Relaxed structures from a DFT study of Pt on Al's site in Al2O3 (R-3c)

They can include metastable forms and reference structures, such as a clean host or a free molecule. Learned potentials proposed many of the starting structures, and made any amorphous part.

A periodic cell (Al75O114Pt, charge -1, net moment 2 μB), relaxed in HSE06:
190
Lattice="4.7596 10.9917 -4.3321 7.1393 -9.6178 -4.3321 -11.8989 -1.374 -4.3321" pbc="T T T"
Al -0.006 -0.001 -11.083
Al -0.008 -2.747 -10.59
Al -2.379 1.367 -10.59
Al 2.379 1.371 -10.59
O -3.117 -5.393 -9.752
O -0.916 -4.156 -9.794
O -3.102 -2.871 -9.779
O -0.725 -1.251 -9.779
O -3.317 -0.002 -9.779
O 1.466 -0.002 -9.752
O 6.216 0.003 -9.75
O -0.705 1.285 -9.794
O 1.645 -2.858 -9.748
O 4.029 -1.257 -9.746
O 4.029 1.263 -9.747
O 1.653 2.848 -9.745
O -3.11 2.854 -9.748
O -0.928 4.12 -9.747
O -3.125 5.369 -9.741
Al -4.764 -5.498 -8.899
Al 0 -5.494 -8.908
Al -2.381 -1.374 -8.881
Al 2.381 -1.376 -8.899
Al 7.137 -1.375 -8.907
Al -0.005 2.748 -8.908
Al 4.756 2.748 -8.902
Al -4.761 2.751 -8.899
Al -2.408 6.857 -8.902
Al -2.383 -4.146 -8.452
Al -4.781 0.012 -8.452
Al 0.019 0.01 -8.452
Al -4.761 -8.246 -8.421
Al 2.378 -4.119 -8.418
Al 4.759 0.001 -8.421
Al 9.517 0 -8.438
Al -2.384 4.12 -8.418
Al 2.373 4.108 -8.423
Al -4.765 8.249 -8.419
O -1.547 -2.717 -7.731
O -3.961 -1.426 -7.731
O -1.636 0.019 -7.731
O -3.833 -9.621 -7.589
O -6.415 -8.356 -7.588
O -1.655 -8.357 -7.579
O -4.035 -6.767 -7.578
O 0.723 -6.756 -7.576
O -6.221 -5.507 -7.587
O -1.462 -5.51 -7.587
O 3.302 -5.483 -7.566
O -4.035 -4.25 -7.588
O 0.738 -4.245 -7.58
O 5.492 -4.23 -7.578
O -6.427 -2.64 -7.58
O 3.117 -2.634 -7.587
O 7.867 -2.638 -7.588
O 0.936 -1.369 -7.588
O 5.681 -1.377 -7.588
O 10.442 -1.375 -7.598
O -6.423 -0.103 -7.587
O 3.115 -0.11 -7.578
O 7.865 -0.114 -7.598
O -4.045 1.496 -7.588
O 0.74 1.49 -7.587
O 5.486 1.492 -7.589
O 10.245 1.487 -7.598
O 3.302 2.746 -7.579
O 8.059 2.748 -7.588
O -6.225 2.754 -7.578
O -1.455 2.762 -7.58
O -4.04 4.017 -7.587
O 0.727 4.005 -7.576
O 5.484 4.012 -7.576
O -6.411 5.609 -7.588
O -1.665 5.602 -7.566
O 3.106 5.595 -7.578
O -3.845 6.872 -7.578
O -6.411 8.133 -7.588
O -1.663 8.129 -7.572
O -4.029 9.73 -7.576
O 0.907 6.84 -7.527
Al 9.52 -2.744 -6.751
Al 7.14 1.37 -6.751
Al -7.14 -6.875 -6.735
Al -2.386 -6.873 -6.734
Al 2.371 -6.855 -6.723
Al -4.762 -2.754 -6.738
Al 0.004 -2.746 -6.738
Al 4.762 -2.745 -6.735
Al -7.141 1.379 -6.734
Al -2.386 1.377 -6.738
Al 2.383 1.371 -6.734
Al -4.766 5.497 -6.735
Al -0.011 5.481 -6.723
Al 4.755 5.494 -6.734
Al -2.381 9.62 -6.734
Al 2.382 -9.606 -6.253
Al -0.005 -5.493 -6.261
Al 4.763 -5.497 -6.254
Al -7.136 -1.373 -6.261
Al 7.142 -1.369 -6.258
Al -9.524 2.748 -6.258
Al -0.003 2.743 -6.261
Al 4.76 2.75 -6.258
Al -2.383 6.874 -6.254
Al 2.365 6.866 -6.253
Al 7.134 6.866 -6.254
Al -4.768 -5.491 -6.248
Pt -2.382 -1.374 -6.169
Al 2.377 -1.383 -6.248
Al -4.754 2.751 -6.248
O 6.376 0.121 -5.462
O 4.033 -9.73 -5.421
O 1.643 -8.131 -5.4
O 6.412 -8.135 -5.418
O -0.923 -6.873 -5.414
O 3.838 -6.863 -5.405
O -3.113 -5.643 -5.406
O 1.648 -5.617 -5.407
O 6.413 -5.611 -5.414
O -5.568 -4.049 -5.421
O -0.729 -4.014 -5.418
O 4.049 -4.016 -5.409
O 1.528 -2.797 -5.421
O -8.07 -2.743 -5.407
O 6.219 -2.745 -5.416
O -10.245 -1.481 -5.4
O -5.494 -1.486 -5.418
O 4.033 -1.489 -5.415
O -7.873 0.111 -5.414
O 1.681 0.126 -5.406
O -10.442 1.373 -5.415
O -5.713 1.394 -5.406
O -0.922 1.377 -5.418
O 3.843 1.382 -5.413
O -7.881 2.638 -5.413
O 1.651 2.638 -5.414
O 6.405 2.646 -5.42
O -3.104 2.722 -5.421
O -5.489 4.238 -5.415
O -0.722 4.236 -5.407
O 4.028 4.232 -5.415
O -3.309 5.515 -5.409
O 1.458 5.489 -5.4
O 6.211 5.493 -5.414
O -0.738 6.756 -5.405
O 4.026 6.756 -5.418
O 6.415 8.35 -5.405
O 1.647 8.358 -5.421
O 3.834 9.614 -5.421
O -3.456 -2.97 -5.344
O -0.462 -1.507 -5.344
O -3.226 0.354 -5.344
Al 4.758 -8.243 -4.575
Al -2.373 -4.159 -4.556
Al 2.402 -4.14 -4.57
Al -9.519 0.001 -4.57
Al -4.797 0.011 -4.556
Al 0.026 0.025 -4.556
Al 4.759 -0.003 -4.576
Al 2.379 4.119 -4.57
Al -2.379 4.151 -4.57
Al 4.759 8.243 -4.575
Al 2.375 -6.876 -4.087
Al -4.778 -2.787 -4.075
Al 0.04 -2.744 -4.075
Al 4.761 -2.75 -4.086
Al -7.15 1.385 -4.091
Al -2.406 1.408 -4.075
Al 2.392 1.376 -4.091
Al 0.005 5.495 -4.087
Al 4.756 5.496 -4.089
O -1.65 -2.867 -3.259
O -4.04 -1.261 -3.259
O -1.454 0.005 -3.259
O 3.102 5.38 -3.257
O 3.107 -5.391 -3.246
O 0.928 -4.13 -3.24
O 3.118 -2.868 -3.234
O 0.759 -1.26 -3.195
O -6.229 0.006 -3.246
O 3.305 0.002 -3.244
O -4.051 1.288 -3.195
O 0.737 1.267 -3.246
O -1.65 2.869 -3.24
O 3.107 2.862 -3.247
O 0.92 4.118 -3.244
Al -2.381 -1.374 -2.433
Al 2.395 -1.376 -2.391
Al 0.001 2.746 -2.401
Al 0.007 -0.01 -1.921

A periodic cell (Al75O114Pt, charge -2, net moment 1 μB), relaxed in HSE06:
190
Lattice="4.7596 10.9917 -4.3321 7.1393 -9.6178 -4.3321 -11.8989 -1.374 -4.3321" pbc="T T T"
Al -0.012 -0.004 -11.079
Al -0.021 -2.738 -10.582
Al -2.382 1.354 -10.58
Al 2.38 1.363 -10.595
O -3.115 -5.4 -9.76
O -0.914 -4.166 -9.813
O -3.106 -2.875 -9.777
O -0.722 -1.247 -9.781
O -3.325 -0.001 -9.774
O 1.47 -0.002 -9.756
O -0.697 1.297 -9.817
O 4.03 1.266 -9.751
O -3.11 2.855 -9.751
O 1.638 -2.852 -9.748
O 4.025 -1.252 -9.749
O 6.206 0.008 -9.742
O 1.657 2.831 -9.746
O -0.93 4.119 -9.748
O -3.134 5.365 -9.74
Al -4.762 -5.499 -8.904
Al -0.002 -5.487 -8.911
Al 2.375 -1.372 -8.896
Al 7.136 -1.368 -8.904
Al -4.762 2.749 -8.896
Al -0.006 2.743 -8.915
Al 4.759 2.748 -8.906
Al -2.424 6.853 -8.903
Al -2.378 -1.375 -8.737
Al -2.381 -4.132 -8.457
Al -4.767 0.006 -8.452
Al 0.006 0.004 -8.456
Al -4.762 -8.25 -8.419
Al 2.36 -4.108 -8.408
Al 4.757 0.003 -8.423
Al 9.516 0.002 -8.449
Al -2.386 4.118 -8.417
Al 2.372 4.087 -8.427
Al -4.769 8.253 -8.423
O -1.619 0.012 -7.754
O -1.576 -2.723 -7.744
O -3.964 -1.412 -7.727
O -3.829 -9.626 -7.596
O -6.418 -8.356 -7.592
O -1.651 -8.359 -7.585
O -4.036 -6.778 -7.579
O 0.728 -6.751 -7.58
O -6.229 -5.515 -7.591
O -1.465 -5.514 -7.592
O 3.298 -5.462 -7.551
O -4.053 -4.275 -7.62
O 0.72 -4.231 -7.577
O 5.495 -4.212 -7.579
O -6.423 -2.641 -7.584
O 3.113 -2.629 -7.582
O 7.868 -2.635 -7.59
O 0.934 -1.368 -7.587
O 5.679 -1.373 -7.59
O 10.441 -1.372 -7.605
O -6.42 -0.104 -7.588
O 3.114 -0.109 -7.58
O 7.864 -0.112 -7.602
O -4.04 1.514 -7.603
O 0.742 1.492 -7.593
O 5.486 1.495 -7.591
O 10.243 1.488 -7.603
O 3.304 2.739 -7.58
O 8.056 2.749 -7.589
O -6.224 2.759 -7.578
O -1.451 2.762 -7.587
O -4.043 4.03 -7.59
O 0.726 4.004 -7.575
O 5.484 4.012 -7.578
O -6.41 5.615 -7.591
O -1.671 5.599 -7.56
O 3.107 5.575 -7.577
O -3.851 6.877 -7.582
O -6.413 8.137 -7.595
O -1.665 8.126 -7.576
O -4.025 9.73 -7.581
O 0.91 6.836 -7.524
Al -4.724 -2.749 -6.788
Al -0.095 -2.705 -6.754
Al -2.349 1.325 -6.794
Al -7.141 -6.88 -6.734
Al -2.385 -6.879 -6.738
Al 2.374 -6.85 -6.725
Al 4.76 -2.731 -6.732
Al 9.518 -2.737 -6.745
Al -7.131 1.381 -6.737
Al 2.378 1.366 -6.737
Al 7.144 1.369 -6.743
Al -4.771 5.505 -6.73
Al -0.012 5.485 -6.722
Al 4.756 5.492 -6.732
Al -2.375 9.623 -6.739
Al -0.002 -5.483 -6.269
Al 4.763 -5.489 -6.251
Al -7.126 -1.38 -6.265
Al 4.76 2.746 -6.26
Al -9.517 2.751 -6.262
Al -0.003 2.752 -6.264
Al -2.383 6.885 -6.258
Al 7.131 6.866 -6.256
Al 2.381 -9.607 -6.248
Al -4.769 -5.487 -6.248
Al 2.357 -1.393 -6.248
Al 7.152 -1.364 -6.25
Al -4.723 2.757 -6.242
Al 2.367 6.873 -6.248
Pt -2.59 -1.362 -5.595
O 6.364 0.122 -5.473
O 4.032 -9.724 -5.421
O 1.645 -8.129 -5.402
O 6.416 -8.127 -5.414
O -0.915 -6.878 -5.42
O 3.839 -6.86 -5.405
O -3.111 -5.69 -5.404
O 1.649 -5.616 -5.407
O 6.416 -5.606 -5.415
O -5.603 -4.068 -5.423
O -0.725 -4.025 -5.41
O 4.047 -4.012 -5.405
O -3.475 -3.171 -5.428
O 1.523 -2.792 -5.403
O -8.075 -2.741 -5.411
O 6.214 -2.744 -5.42
O -10.246 -1.477 -5.406
O -5.482 -1.501 -5.413
O -0.482 -1.506 -5.358
O 4.025 -1.488 -5.415
O -7.866 0.108 -5.418
O 1.675 0.128 -5.408
O -3.228 0.53 -5.391
O -10.437 1.375 -5.418
O -5.707 1.396 -5.408
O -0.908 1.402 -5.416
O 3.84 1.381 -5.414
O -7.876 2.636 -5.415
O 1.654 2.643 -5.417
O 6.398 2.647 -5.421
O -3.098 2.81 -5.406
O -5.489 4.246 -5.413
O 4.029 4.23 -5.417
O -0.715 4.253 -5.406
O -3.316 5.548 -5.403
O 1.463 5.493 -5.399
O 6.21 5.491 -5.416
O -0.737 6.764 -5.406
O 4.028 6.751 -5.415
O 1.646 8.36 -5.419
O 6.411 8.352 -5.409
O 3.833 9.617 -5.428
Al 4.759 -8.242 -4.572
Al -2.352 -4.207 -4.555
Al 2.398 -4.137 -4.57
Al -9.515 0.003 -4.575
Al -4.77 0.018 -4.56
Al 0.007 0.026 -4.573
Al 4.759 -0.003 -4.58
Al 2.383 4.121 -4.571
Al -2.377 4.201 -4.567
Al 4.755 8.246 -4.574
Al 2.375 -6.875 -4.087
Al -4.779 -2.818 -4.11
Al 4.761 -2.752 -4.085
Al 0.045 -2.743 -4.094
Al -7.143 1.386 -4.095
Al 2.389 1.376 -4.093
Al -2.394 1.479 -4.093
Al 0.013 5.503 -4.087
Al 4.759 5.5 -4.086
O 3.102 5.38 -3.261
O 3.106 -5.391 -3.247
O 0.928 -4.131 -3.238
O -1.636 -2.895 -3.235
O 3.118 -2.867 -3.23
O -4.086 -1.275 -3.211
O 0.752 -1.255 -3.199
O -6.228 0.013 -3.249
O -1.452 0.048 -3.243
O 3.305 0.001 -3.247
O -4.043 1.291 -3.195
O 0.741 1.275 -3.247
O -1.641 2.9 -3.229
O 3.112 2.862 -3.249
O 0.924 4.121 -3.247
Al -2.385 -1.369 -2.472
Al 2.39 -1.373 -2.396
Al 0.007 2.752 -2.398
Al 0.002 -0.002 -1.927

A periodic cell (Al75O114Pt, charge -4, net moment 1 μB), relaxed in HSE06:
190
Lattice="4.7596 10.9917 -4.3321 7.1393 -9.6178 -4.3321 -11.8989 -1.374 -4.3321" pbc="T T T"
Al -0.013 -0.016 -11.094
Al 0.01 -2.739 -10.621
Al -2.375 1.38 -10.575
Al 2.375 1.372 -10.602
O 4.034 -1.267 -9.758
O 6.191 0.002 -9.752
O -0.705 1.285 -9.763
O 1.66 2.877 -9.755
O -3.105 -5.39 -9.743
O -0.916 -4.123 -9.739
O -3.099 -2.862 -9.734
O 1.671 -2.892 -9.734
O -0.734 -1.272 -9.741
O -3.323 0.01 -9.748
O 1.471 0.027 -9.733
O 4.028 1.276 -9.746
O -3.097 2.855 -9.727
O -0.914 4.128 -9.745
O -3.107 5.353 -9.74
Al -4.762 -5.486 -8.919
Al -0.001 -5.493 -8.904
Al 2.383 -1.373 -8.92
Al 7.135 -1.366 -8.903
Al -4.736 2.73 -8.903
Al 0.011 2.752 -8.911
Al 4.75 2.76 -8.911
Al -2.399 6.849 -8.909
Al -2.384 -1.353 -8.805
Al 9.527 0.026 -8.487
Al -4.801 -8.238 -8.442
Al -2.378 -4.102 -8.415
Al 2.38 -4.113 -8.42
Al -4.764 -0.003 -8.44
Al 0.007 0.001 -8.44
Al 4.765 0.006 -8.434
Al -2.368 4.118 -8.418
Al 2.392 4.166 -8.42
Al -4.764 8.237 -8.428
O -3.9 -1.377 -7.663
O -1.64 -0.063 -7.673
O -3.84 -9.615 -7.586
O -1.658 -8.347 -7.579
O -4.042 -6.762 -7.581
O 0.714 -6.753 -7.584
O -6.235 -5.492 -7.582
O -1.472 -5.496 -7.581
O 3.298 -5.485 -7.585
O -4.065 -4.255 -7.628
O 0.722 -4.239 -7.598
O 5.492 -4.225 -7.591
O 7.869 -2.651 -7.566
O -6.437 -2.646 -7.615
O 3.146 -2.633 -7.615
O 0.978 -1.376 -7.65
O 5.686 -1.374 -7.596
O 10.44 -1.416 -7.585
O -6.416 -0.116 -7.593
O 3.136 -0.099 -7.6
O 7.868 -0.12 -7.576
O -4.027 1.488 -7.587
O 0.742 1.51 -7.606
O 5.498 1.492 -7.593
O -6.202 2.712 -7.557
O -1.447 2.764 -7.594
O 3.308 2.763 -7.604
O 8.029 2.788 -7.563
O -4.023 4.004 -7.573
O 0.745 4.046 -7.592
O 5.481 4.007 -7.584
O -6.393 5.57 -7.554
O -1.634 5.603 -7.573
O 3.125 5.701 -7.564
O -3.819 6.851 -7.577
O 0.956 6.915 -7.593
O -1.652 8.125 -7.575
O -4.01 9.736 -7.552
O -6.431 -8.325 -7.547
O -1.661 -2.646 -7.527
O 10.18 1.527 -7.492
O -6.304 8.118 -7.434
Al -4.797 -2.72 -6.839
Al -2.346 1.318 -6.769
Al 2.381 1.378 -6.753
Al -7.144 -6.868 -6.733
Al -2.396 -6.871 -6.744
Al 2.374 -6.86 -6.743
Al 9.527 -2.757 -6.722
Al 0.042 -2.705 -6.708
Al 4.762 -2.744 -6.744
Al -7.146 1.345 -6.729
Al 7.161 1.376 -6.747
Al -4.756 5.491 -6.731
Al 0.035 5.531 -6.736
Al 4.772 5.461 -6.683
Al -2.382 9.615 -6.74
Al 2.359 -9.61 -6.276
Al -4.784 -5.484 -6.274
Al -0.003 -5.47 -6.262
Al 4.782 -5.502 -6.254
Al -7.187 -1.398 -6.257
Al 2.371 -1.362 -6.263
Al 7.157 -1.365 -6.258
Al -9.549 2.725 -6.259
Al -4.748 2.732 -6.257
Al 4.774 2.722 -6.267
Al 0.004 2.751 -6.261
Al -2.372 6.864 -6.265
Al 7.152 6.852 -6.276
Al 2.46 6.908 -6.142
Al -2.293 -1.514 -5.872
O -3.518 -2.854 -5.596
O -0.534 -1.314 -5.633
O 1.521 -2.795 -5.52
O -3.154 0.078 -5.479
O 1.704 0.153 -5.466
O -0.937 1.416 -5.467
O 1.682 2.676 -5.478
O 3.887 -9.656 -5.367
O 1.615 -8.109 -5.434
O 6.327 -7.986 -5.37
O -0.931 -6.844 -5.408
O 3.807 -6.846 -5.419
O -3.12 -5.601 -5.428
O 1.642 -5.603 -5.422
O 6.409 -5.552 -5.412
O -5.553 -4.051 -5.419
O -0.719 -4.016 -5.421
O 4.036 -4.013 -5.422
O -8.024 -2.793 -5.417
O 6.213 -2.734 -5.427
O -10.081 -1.528 -5.378
O -5.547 -1.478 -5.43
O 4.031 -1.488 -5.433
O -7.867 0.119 -5.414
O 6.386 0.112 -5.448
O -10.445 1.359 -5.417
O -5.69 1.37 -5.419
O 3.861 1.371 -5.433
O -7.875 2.631 -5.408
O -3.116 2.642 -5.423
O 6.412 2.632 -5.413
O 4.044 4.146 -5.406
O -5.483 4.212 -5.411
O -0.715 4.247 -5.419
O 6.254 5.45 -5.412
O -3.288 5.484 -5.423
O 1.473 5.506 -5.401
O -0.723 6.759 -5.417
O 6.448 8.283 -5.4
O 1.6 8.353 -5.402
O 4.039 6.496 -5.232
Al -2.436 -4.079 -4.652
Al 4.711 8.14 -4.705
Al 4.731 -8.244 -4.581
Al 2.353 -4.094 -4.589
Al -9.543 -0.028 -4.591
Al -4.779 -0.01 -4.588
Al 4.752 -0.006 -4.581
Al -2.368 4.124 -4.571
Al 2.389 4.104 -4.567
Al 0.029 0.019 -4.46
Al 2.371 -6.854 -4.101
Al -4.8 -2.755 -4.144
Al 4.729 -2.76 -4.101
O -1.947 -2.387 -4.133
Al -7.157 1.377 -4.094
Al -2.397 1.407 -4.141
Al 2.386 1.368 -4.123
Al 0.013 5.476 -4.076
Al 4.78 5.431 -4.007
Al -0.123 -2.747 -3.89
O 0.843 -1.321 -3.452
O -1.552 0.046 -3.461
O 0.776 1.338 -3.392
O 3.115 -5.387 -3.252
O 3.105 -2.869 -3.252
O -4.092 -1.247 -3.274
O 3.317 0 -3.262
O -4.064 1.287 -3.284
O 3.122 2.844 -3.253
O -1.664 2.88 -3.261
O 0.934 -4.175 -3.247
O -6.244 0.012 -3.249
O 0.918 4.099 -3.246
O 3.105 5.333 -3.196
Al -2.3 -1.359 -2.605
Al 2.281 -1.333 -2.412
Al -0.002 2.592 -2.416
O -0.994 -2.754 -2.218
Pt -0.465 -0.675 -1.142

A periodic cell (Al75O114Pt, charge -5), relaxed in HSE06:
190
Lattice="4.7596 10.9917 -4.3321 7.1393 -9.6178 -4.3321 -11.8989 -1.374 -4.3321" pbc="T T T"
O 0.904 -1.459 -11.675
Al -0.027 -0.015 -11.114
Al 0.013 -2.74 -10.69
Al 2.376 1.375 -10.588
Al -2.379 1.394 -10.545
O -3.102 -5.385 -9.728
O -0.916 -4.121 -9.718
O -3.111 -2.859 -9.704
O 1.683 -2.9 -9.709
O -0.73 -1.265 -9.728
O 4.036 -1.265 -9.749
O -3.333 0.017 -9.721
O 6.195 -0.004 -9.741
O 1.485 0.058 -9.694
O -0.702 1.301 -9.744
O 4.036 1.278 -9.736
O -3.097 2.865 -9.706
O 1.664 2.887 -9.742
O -0.909 4.137 -9.731
O -3.101 5.356 -9.73
Al -4.756 -5.468 -8.904
Al 0.006 -5.482 -8.896
Al 2.378 -1.371 -8.925
Al 7.156 -1.362 -8.891
Al -4.743 2.736 -8.885
Al 0.013 2.757 -8.898
Al 4.759 2.76 -8.903
Al -2.401 6.858 -8.897
Al -2.376 -1.347 -8.8
Al 9.567 0.012 -8.461
Al -4.801 -8.215 -8.434
Al -2.37 -4.095 -8.407
Al 2.384 -4.109 -8.406
Al -4.762 0.001 -8.426
Al 0.011 0.008 -8.447
Al 4.772 0.004 -8.424
Al -2.369 4.123 -8.405
Al 2.396 4.158 -8.413
Al -4.789 8.232 -8.408
O -1.638 -0.054 -7.667
O -3.837 -9.593 -7.572
O -1.651 -8.337 -7.567
O -4.036 -6.75 -7.567
O 0.719 -6.75 -7.57
O -6.23 -5.481 -7.566
O -1.467 -5.49 -7.564
O 3.306 -5.481 -7.568
O -4.062 -4.248 -7.616
O 0.724 -4.236 -7.58
O 5.497 -4.22 -7.581
O -6.436 -2.641 -7.601
O 3.153 -2.632 -7.597
O -3.897 -1.37 -7.644
O 0.99 -1.371 -7.648
O 5.689 -1.375 -7.586
O -6.415 -0.113 -7.579
O 3.148 -0.099 -7.585
O 7.868 -0.123 -7.558
O -4.027 1.494 -7.571
O 0.744 1.516 -7.588
O 5.505 1.49 -7.582
O -1.446 2.771 -7.581
O 3.313 2.753 -7.598
O -4.016 4.006 -7.554
O 0.743 4.045 -7.582
O 5.486 4.004 -7.576
O -1.631 5.606 -7.561
O 3.117 5.645 -7.56
O -3.811 6.851 -7.57
O 0.969 6.913 -7.581
O -1.645 8.13 -7.562
O -6.424 -8.313 -7.529
O 7.866 -2.656 -7.548
O -1.659 -2.643 -7.513
O 10.41 -1.408 -7.528
O -6.199 2.72 -7.544
O 8.021 2.804 -7.535
O -6.367 5.544 -7.487
O -4.002 9.749 -7.544
O 10.14 1.549 -7.426
Al -4.797 -2.713 -6.827
Al -2.342 1.323 -6.757
Al -7.131 -6.862 -6.72
Al -2.391 -6.863 -6.731
Al 2.382 -6.863 -6.728
Al 0.047 -2.69 -6.728
Al 4.769 -2.742 -6.733
Al 9.531 -2.747 -6.705
Al -7.14 1.352 -6.717
Al 2.386 1.375 -6.745
Al 7.17 1.378 -6.738
Al -4.75 5.496 -6.707
Al 0.027 5.523 -6.724
Al 4.767 5.454 -6.674
Al -2.378 9.622 -6.73
Al 2.38 -9.623 -6.267
Al -4.778 -5.473 -6.258
Al 0.003 -5.471 -6.252
Al 2.377 -1.362 -6.26
Al 4.779 2.723 -6.257
Al 0.012 2.75 -6.251
Al 7.165 6.838 -6.28
Al -2.368 6.87 -6.255
Al 4.791 -5.504 -6.237
Al -7.192 -1.396 -6.241
Al 7.16 -1.358 -6.247
Al -9.542 2.734 -6.246
Al -4.742 2.737 -6.24
Al 2.426 6.861 -6.161
Al -2.287 -1.502 -5.861
O -0.51 -1.295 -5.657
O -3.527 -2.86 -5.591
O 1.517 -2.799 -5.514
O -3.149 0.091 -5.471
O 1.714 0.154 -5.455
O -0.93 1.423 -5.458
O 1.691 2.677 -5.466
O 1.618 -8.109 -5.428
O 6.319 -7.919 -5.372
O -0.924 -6.846 -5.403
O 3.812 -6.847 -5.404
O -3.115 -5.591 -5.417
O 1.649 -5.603 -5.413
O 6.414 -5.518 -5.397
O -5.554 -4.048 -5.402
O -0.716 -4.015 -5.401
O 4.042 -4.01 -5.412
O -8.028 -2.789 -5.405
O 6.213 -2.723 -5.413
O -10.075 -1.516 -5.367
O -5.546 -1.472 -5.416
O 4.033 -1.485 -5.42
O -7.863 0.126 -5.402
O 6.385 0.115 -5.433
O -10.436 1.369 -5.406
O -5.684 1.371 -5.405
O 3.867 1.372 -5.42
O -7.868 2.636 -5.395
O -3.109 2.647 -5.41
O 6.41 2.636 -5.395
O 4.048 4.144 -5.401
O -5.464 4.201 -5.373
O -0.713 4.247 -5.409
O -3.274 5.487 -5.409
O 1.467 5.488 -5.39
O 6.259 5.453 -5.403
O -0.715 6.76 -5.409
O 1.624 8.327 -5.382
O 6.455 8.271 -5.428
O 3.863 -9.65 -5.324
O 4.034 6.491 -5.214
Al 4.634 8.207 -5.078
Al 4.744 -8.265 -4.565
Al -2.435 -4.057 -4.641
Al 2.363 -4.096 -4.58
Al -9.536 -0.019 -4.572
Al -4.766 -0.009 -4.568
Al 4.754 -0.004 -4.568
Al -2.365 4.127 -4.556
Al 2.407 4.104 -4.553
Al 0.036 0.016 -4.446
O -1.952 -2.313 -4.192
Al 2.379 -6.857 -4.091
Al 4.732 -2.755 -4.091
Al -4.786 -2.738 -4.124
Al -7.148 1.381 -4.081
Al -2.389 1.41 -4.131
Al 2.395 1.371 -4.116
Al 0.017 5.477 -4.062
Al -0.115 -2.766 -3.966
Al 4.798 5.482 -3.966
O 0.833 -1.345 -3.46
O -1.528 0.068 -3.452
O 0.79 1.34 -3.383
O 0.956 -4.194 -3.252
O 3.111 -2.868 -3.252
O -4.075 -1.242 -3.255
O 3.315 0 -3.25
O -4.054 1.293 -3.274
O -1.656 2.891 -3.255
O 3.133 -5.389 -3.244
O -6.237 0.016 -3.238
O 3.129 2.846 -3.242
O 0.923 4.099 -3.235
O 3.106 5.335 -3.182
Al -2.165 -1.358 -2.554
O -1.051 -2.939 -2.372
Al 2.262 -1.334 -2.406
Al 0.008 2.598 -2.415
Pt -0.433 -0.567 -0.992
